Computed values

With GGA-PBEsol, we obtain for Ti₅₄Si₃₆C₁₀ with an amorphous structure (quenched from the melt) (remark: some light atoms bonded to each other; a learned potential made the glass) a C-to-closest-C separation (typ.) of 3.18 Å, a typical C–Si distance (closest Si to each C) of 2.86 Å, a typical C–Ti distance (closest Ti to each C) of 2.05 Å, a Si-to-closest-Si separation (typ.) of 2.48 Å, a typical Si–Ti distance (closest Ti to each Si) of 2.51 Å and a Ti-to-closest-Ti separation (typ.) of 2.76 Å.
Calculations on zinc diffusion by exchange with a vacancy in hexagonal TaN in P6̄m2 (replacing nitrogen, with a nitrogen-site vacancy as its partner) with RPBE on r²SCAN geometries (remark: the same calculation in r2SCAN missed its lab check; may not be converged with the cell's size) yield a diffusion activation energy at constant vacancy concentration of 2.45 eV.
Calculations on an In atom (with a share of the trapped electrons; neighbours O at 2.12, 2.19 and 2.23 Å; nearest metal Zn at 2.57 Å; 3.89 Å from the defect) at an O vacancy holding one H (charge -1; as H on metal; the missing O was bonded to 1 In and 3 Zn; nearest metals Zn at 1.7 Å, Zn at 1.9 Å, Zn at 2.0 Å, In at 2.4 Å and Zn at 3.6 Å) in amorphous multicomponent oxide with In, Ga and Zn cations in a mole ratio of 1:1:4 with r²SCAN (remark: not checked against measurements; a learned potential made the glass; it may ionize in a larger cell; metals trap two of the electrons, and in HSE06 such forms are almost never as stable as charge +1; includes a lasting rearrangement of the glass; without the cell's charged background, about 0.2 eV higher per unit of positive charge; with the core hole its sign may differ) yield an In 1s binding energy shift in the initial-state approximation, relative to the In mean in the pristine film of 0.10 eV and a defect-induced initial-state shift in the In 1s binding energy of the same atom of -0.43 eV.
With rev-vdW-DF2, we obtain for MoOI₂* → MoI₂* + O* on the Mo/Si-terminated (110) surface of tetragonal MoSi₂ a r(Mo···O) of the scissile bond in the transition structure of 2.66 Å, a magnitude of the imaginary frequency at the transition state in the rigid-slab approximation of 58 cm-1, a q_ads(TS), net Bader charge of -1.75 e and a change in forward activation energy on including zero-point energy of -0.03 eV.
Calculations on a Pca2_1 ZrO₂ (011) slab in vacuum (12 cation layers) (c as polar axis, F⁻ bound to the positive polar surface and F on O sites of the negative one, areal density 1 per 38 Å² each) with PBEsol on r²SCAN+rVV10 geometries (remark: not checked against measurements; the bare film is only metastable) yield an E(modified film + released H₂O) − E(bare film + consumed HF), per pair of charges added to the faces of -4.457 eV.
Calculations on Co on Y's site in rhombohedral YOF in R-3m with r²SCAN yield a number of unpaired electrons (q = +1) of 5, a number of unpaired electrons (q = 0) of 4, a number of unpaired electrons (q = -1) of 3, a number of unpaired electrons (q = -2) of 2, a number of unpaired electrons (q = -3) of 1 and a Co site-projected magnetic moment inside the PAW augmentation sphere, defect charge +1 of 3.15 μB.
With harmonic transition-state theory on RPBE//rev-vdW-DF2, we obtain for the reaction RhCp(CO)2* → RhCp(CO)* + CO* on Rh(211) precovered with 1.7 (Cp) per nm² (cell cross-section 1.78 nm^2) (remark: the layer rearranges into a higher form than its reference, and a lower one may exist; the search may have missed a lower arrangement of the layer; may be too fast, as any rise to the separated fragments isn't counted) a log10 of the reactive sticking probability at 300 °C, assuming no blocking by the layer of 0.0.
Calculations on a shorted capacitor of wurtzite AlN (0001) between Nb(111) electrodes (8 cation planes thick, bcc Nb strained to fit the film, abrupt single-domain model) with TASK on r²SCAN+rVV10 geometries (remark: the same calculation in HSE06 missed its lab check; an electrode reconstructed) yield an electron barrier height for polarization directed away from the interface of 3.21 eV, an n-type SBH (polarization into the interface) of 3.49 eV, a hole Schottky barrier height with polarization pointing away from the interface of 2.80 eV and a hole SBH at the interface on the head side of the polarization vector of 2.53 eV.
Calculations on a Zn atom (bonded to 3 O; to 4 O without the defect; 1.79 Å from the defect) at an O vacancy (charge +2; the missing O was bonded to 1 Ga and 2 Zn; nearest metals Zn at 1.8 Å, Zn at 1.8 Å, Ga at 2.9 Å, Zn at 3.1 Å and Zn at 3.5 Å) in a-GaZnO (Ga:Zn = 1:5) with HSE06 on r²SCAN geometries (remark: such values missed their lab check; a learned potential made the glass) yield a zinc-67 quadrupolar coupling C_Q of 58.0 MHz.
Calculations on the reaction CO* → C* + O* on Al-terminated NiAl(100) with rev-vdW-DF2 (remark: not checked against measurements) yield an energy change of the surface reaction, each species adsorbed on its own of -1.71 eV.
Calculations on an ordered monolayer of the amine C18H39N (R-NH2 → RNH2*, R = octadecyl) on bare α-Al2O3(1-102) with BEEF-vdW on rev-vdW-DF2 geometries (remark: not checked against measurements; a small difference, which magnifies errors) yield a differential reaction energy per molecule from 2.74 to 4.11 molecules/nm² (negative = favorable) of -2.3 eV.
Calculations on Ca on Al's site next to Ca on Al's site in wurtzite AlN in P63mc (charge -1, spin 1/2, about Cs symmetry, nucleus: Al with 4 N at 1.87 to 1.90 Å, 4.5 Å from the atom with the most spin, mean of 2 alike) with DD-PBE0 on HSE06 geometries (remark: the sign means little, as η is near 1) yield a ²⁷Al CQ of -2.37 MHz.
With RPBE//rev-vdW-DF2, we obtain for Ru(chd)(CO)3 adsorbed on Ru(10-15) precovered with 5.9 CO per nm² (1.69 nm² cell, chd: 1,3-cyclohexadiene) (remark: the same calculation in rev-vdW-DF2 missed its lab check on clean surfaces; an adsorbed state may be short-lived; it may split as it lands; it binds differently on the clean surface) a ΔE_ads relative to the clean surface (positive = weaker adsorption) of 1.40 eV.
With LC-ωPBE-D3(BJ)/SMD//B3LYP-D4, we obtain for the aqueous cleavage of the Si-O bond of Si(CH=CH2)(CH3)2-OSiH3 (a cluster model of a silylated oxide or low-k film) by HF with H3O⁺ (3 further explicit waters, etchant at 1 mol/L, its parts already together, direct path with no adduct) (remark: this method missed its lab check) a ΔG(separated reactants → reactant complex) at 25 °C of 26.2 kJ/mol, a transition-state free energy at 25 °C for silicon–fluorine bond formation, silicon–oxygen bond cleavage and 3 hydrogen transfers, referenced to infinitely separated reactants of 82.8 kJ/mol and a relative free energy of the product complex (PC) at 25 °C, with the sum of the isolated reactants set to zero of 16.5 kJ/mol.
With LAK on r²SCAN geometries, we obtain for an O atom (bonded to 3 In and 1 Ga; 3.88 Å from the defect) at interstitial H (charge -1; as H on metal; nearest metals In at 1.8 Å, In at 1.9 Å, Ga at 2.8 Å, In at 3.1 Å and In at 3.4 Å) in a-InGaO (In:Ga = 3:1) (remark: such values missed their lab check; a learned potential made the glass; usually not the lowest form at this charge) a ¹⁷O NMR quadrupolar coupling parameter C_Q of -2.26 MHz.
With r²SCAN, we obtain for fluorine at the Σ13 (431)[1̄11] symmetric tilt boundary of face-centered cubic Cu (solute coverage of one atom per 0.98 nm²) (remark: not checked against measurements) a surface segregation energy from a substitutional site in bulk Cu, solute left at its as-cleaved site (negative if bound) of -2.72 eV.